formula; system; method; remark; CQ(¹⁷O) [MHz]; N↑ − N↓ in the atom's Voronoi cell [electrons]
monoclinic hafnium(IV) oxide; substitutional F on the O site complexed with substitutional In on the Hf site, charge -1, spin 1/2, on the O site with 3 Hf at a mean 2.08 Å, about C1 symmetry, nucleus: O with 2 Hf at 1.97 to 2.06 Å and 1 In at 2.16 Å, 2.16 Å from the atom with the most spin; r2SCAN on HSE06 geometries; this charge is never the stable one; -1.51; 0.049